* wurtzite CdSe (P63mc, No. 186), point defect Bi_Se: r2SCAN+rVV10 with HSE06 band edges (remark: such peaks were too low in GaN; this method missed its lab check on levels) PL band maximum ħω_max for radiative capture of a VBM hole in charge state -1 0.81 eV
* reaction of MoOCl3 with Si2Cl6 to form MoO(SiCl3)Cl2 and SiCl4 in the gas phase: PW6B95-D3(BJ)//ωB97X-D3(BJ) (remark: not checked against measurements) enthalpy change from reactants to products at 298 K -29.6 kJ mol⁻¹
* gaseous Mo(SiCl3)F4: ωB97X-D3(BJ) molecular dipole moment 0.72 D
* outward diffusion of H at the Si-terminated ZrSi2(021) surface, axes c < a < b, the most weakly bound atom of an adsorbed layer of 9.8 H atoms/nm² (6 per cell), with the others left on the surface, from its most stable site up to 2.58 Å deep to that on the surface: r2SCAN+rVV10 on rescaled rev-vdW-DF2 geometries (remark: not checked against measurements) ZPE-uncorrected overall barrier 0.24 eV
* wurtzite AlN (P63mc), Si on Al's site next to a vacancy of Al, charge -2, C1 symmetry, local vibrational mode: the only one, mainly a stretch of N-Si: RPBE at r2SCAN's lattice harmonic wavenumber ν̃ 973 cm^-1
* monoclinic HfO2 (P21/c), Ag on Hf's site, charge -2, spin 1/2, about C1 symmetry, nucleus: O with 3 Hf at 2.08 to 2.20 Å and 1 Ag at 2.13 Å, 2.13 Å from the atom with the most spin: DD-PBE0 on HSE06 geometries isotropic hyperfine interaction with the oxygen-17 nucleus -37.5 MHz, anisotropic ¹⁷O hyperfine coupling constant b (A∥ = a + 2b) -12.9 MHz, ¹⁷O CQ -1.34 MHz, site spin magnetisation (Voronoi-cell integration) 0.073 electrons
* a single Os adatom on Al(111): transition-state theory on r2SCAN+rVV10 (remark: this method missed its lab check on barriers; it's partly embedded in the top layer; the prefactor is assumed, and may be tenfold off; only a scale, as the barrier is under 3 kT) surface exchange rate per path for the adatom at 25 °C 5.6e+11 s⁻¹, surface exchange rate per path for the adatom at 100 °C 1.1e+12 s⁻¹, surface exchange rate per path for the adatom at 250 °C 2.8e+12 s⁻¹, surface exchange rate per path for the adatom at 400 °C 4.8e+12 s⁻¹
* reaction N2H4* → NH2NH* + H* on Ru(0001) precovered with 1.3 DMPD per nm², 1.59 nm² cell, dmpd: 2,4-dimethylpentadienyl: optB88-vdW//rev-vdW-DF2 (remark: the same calculation in rev-vdW-DF2 missed its lab check on clean surfaces' barriers; the clean surface's cell may differ in width) ΔETS relative to the clean surface (gas-phase reference for both) 0.26 eV
* NH2/NH-terminated β-Si3N4(0001) (6.0 NH2/nm², 6.0 NH/nm²), etch step (*N)2(*NH)HfF + HCl(g) → (*N)2HfClF···*NH2 (HCl adding across the Hf-N back bond (to *NH); Hf in place of the reacting Si atom; the site also has a dative bond to *NH), simulation cell of 1.50 nm²: r2SCAN+rVV10 outward dipole difference per cell, μ_final − μ_initial, between the surfaces after and before the step, with any gaseous product desorbed -0.40 e Å
* bixbyite In2O3 (Ia-3), C on O's site next to Ti on In's site, charge +2, spin 1/2, on the In site with 6 O at a mean 2.19 Å, about C1 symmetry, nucleus: Ti with 5 O at 1.97 to 2.07 Å and 1 C at 1.99 Å, part of the defect, 1.99 Å from the atom with the most spin: hybrid DFT (HSE06) site spin magnetisation (Voronoi-cell integration) 0.008 electrons, s-projected spin magnetization within the atom's PAW sphere -0.001 electrons, p contribution to the site's PAW-sphere spin magnetisation 0.001 electrons
* one adsorbed B atom on an Ag(100) substrate: r2SCAN+rVV10 d_min(adatom–Ag) at the lowest-energy adsorption site 2.16 Å, vertical adatom height in the most favourable adsorption site, referenced to the clean surface's outermost atom 0.30 Å, QTAIM (Bader) charge at the minimum-energy site -0.02 e, adatom spin moment magnitude (Hirshfeld) at the preferred adsorption site 0.00 μB
* magnesium diffusion along the coincidence-site-lattice interface between copper (111) and titanium-terminated TiN(111), 4:3 coincidence cell, rotation angle 30°, TiN strained by -2.4% and -2.4%: DFT-PBEsol (remark: the same calculation in r2SCAN missed its lab check; an idealized interface) diffusion activation energy along [-101], including any defect formation 1.56 eV, diffusion activation energy along [1-21], including any defect formation 1.56 eV, activation energy in the easiest direction minus the bulk value -0.32 eV, effective boundary activation energy with segregation, Qgb + E_seg, minus the bulk activation energy (lowest-Q direction) -0.34 eV
* MoI4 adsorbed on Si-terminated Mo3Si(110) precovered with 8.9 Si per nm², 1.35 nm² cell: optB88-vdW//rev-vdW-DF2 (remark: the same calculation in rev-vdW-DF2 missed its lab check on clean surfaces; it may split as it lands) adsorption energy penalty vs. the clean surface (positive = weaker binding) 1.24 eV
* thermal ALD of Ni2Al3 on Al-terminated Ni2Al3(10-11) using Ni(CO)4 followed by AlH3(N(CH3)3), doses: 10 Pa for 2 s then 100 Pa for 10 s, with 5 s purges: a mean-field microkinetic model on r2SCAN+rVV10//rev-vdW-DF2 (worse than guessing on published processes) (remark: this model missed its lab check; growth from the precursor alone may be false; the model has no sink for the precursor's carbon, so any that stays limits growth; saturation is unsure, as dense layers rebuild the surface; unlimited, CVD-like growth from an endless supply of gas, off the film's composition, with solid C favoured; the amount may depend on the film's assumed reach; the co-reactant alone keeps depositing its own metal) net GPC (Al, 400 °C) 1.1e+07 atoms/nm², net GPC (Ni, 400 °C) 36000 atoms/nm²
* HfO2 in the polar orthorhombic (Pca2₁) phase with anion-site C (1.56%) and compensating vacancies on 1.56% of the O sites, zero stress, Hf32CO62 supercell, homogeneous polarization switching via the tetragonal phase: HSE06 on r2SCAN+rVV10 geometries (remark: not checked against measurements) polarisation switching barrier 47.4 meV per formula unit
* Si on Ga's site with added H near the interface of SiO2 on the polar faces of GaN, 3.3 Å inside GaN from interface 1, SiO2/GaN on the (0001) Ga face: hybrid DFT (HSE06) (remark: one site in one model; its depth differs with its charge; this method missed its lab check) defect transition level (+2/+1) above EV of GaN 2.31 eV, defect transition level (+1/0) above EV of GaN 2.65 eV
* reaction ScCp2Cl* + H* → ScCpCl* + CpH* on Al/Sc-terminated Al3Sc(111) precovered with 10.3 H per nm², in-plane cell area 2.03 nm²: harmonic transition-state theory on optB88-vdW//rev-vdW-DF2 (remark: the same calculation in rev-vdW-DF2 missed its lab check on clean surfaces' barriers; only an estimate, as no saddle converged; may be too fast, as any rise to the separated fragments isn't counted) 200 °C forward rate constant per site at unit coverages, log10(k/s⁻¹) -3.5, 300 °C forward rate constant per site at unit coverages, log10(k/s⁻¹) -0.7, 400 °C forward rate constant per site at unit coverages, log10(k/s⁻¹) 1.3
* initially bare α-MoO3(010), after adsorbing 0.8 HCl per nm², 1.29 nm² cell: RPBE//r2SCAN+rVV10 (remark: the slab may be too thin) shift of the vacuum level from the unmodified surface, relative to the potential deep in the slab 0.02 eV
* second intermediate in the aqueous cleavage of the Si-N bond of Si(NHSiH3)(OH)2-NHSiH3 (a cluster model of silicon nitride) by OH⁻ with N(CH3)4⁺, 3 further explicit waters, etchant at 1 mol/L, its parts already together, associative path; at this point: adduct: B3LYP-D4/C-PCM Si–N_LG distance (LG: leaving group) 2.151 Å
* GaN, Fe_Ga-P_N pair, charge 0, C3v symmetry, atom: the defect's P, with 3 Ga and 1 Fe as neighbours: DFT (r2SCAN) maximum eigenvalue of the atom's 3×3 on-site Hessian block (all other atoms frozen) 20.0 eV/Å², self-force constant along the middle principal axis with the rest of the lattice frozen 19.8 eV/Å², minimum principal value of the onsite force-constant tensor Φii (all other atoms clamped) 19.0 eV/Å²
* 4H-SiC (P63mc, No. 186), B_C-V_C pair, C(k) and C(k) sites, total magnetization 1 μ_B (q = 0) and 0 μ_B (q = -1): hybrid DFT (HSE06) (remark: such energies were too low in their lab check) vertical transition energy for radiative electron capture, initial charge state 0 0.47 eV, vertical electron photoionization energy of the defect in charge state -1 1.84 eV, vertical emission energy for radiative capture of a hole by the defect in charge state -1 1.30 eV, vertical optical transition energy for hole ionization at q = 0 2.67 eV
* HfZrO4 (Pc), Al on Hf's site next to Y on Zr's site, polar orthorhombic phase, Hf and Zr in alternate (001) planes, charge -1, spin 1/2, about C1 symmetry, nucleus: O with 1 Al at 1.93 Å, 1 Hf at 2.37 Å and 1 Y at 2.45 Å, with the most spin: r2SCAN on HSE06 geometries (remark: this charge is never the stable one; in a test radical the isotropic part was over 25% off the all-electron value) isotropic hyperfine interaction with the oxygen-17 nucleus -92.3 MHz, anisotropic ¹⁷O hyperfine coupling constant b (A∥ = a + 2b) -113 MHz
* InGaZnO4 (P2/m, No. 10), Al_Ga-O_i pair, cation-ordered cell, M = 1 μB at charge -1, M = 0 μB at charge -2, metastable structure in charge state -2: HISS (remark: one charge is never the lowest (negative U); the pair isn't bound at some charges) ΔQ (-1/-2) 6.66 amu^½ Å, ΔR_max between charge states -1 and -2 0.81 Å
* α-cristobalite SiO2(101) with 4.9 single silanols per nm², band of the Si-O stretch of OH bonded to Hf and Si (one mode per cell) at the reacting site before the step O-Hf(OMe)3* → O-HfH(OMe)2* + H2C=O (earlier: Hf(OMe)4 monomer binds at O-H and loses OMe as MeOH), 1.6 nm² cell: r2SCAN+rVV10 (remark: such values missed their lab check in r2SCAN+rVV10) band position (harmonic approximation) 853 cm^-1, harmonic wavenumber ν̃ of the deuterated analogue (D instead of H) 858 cm^-1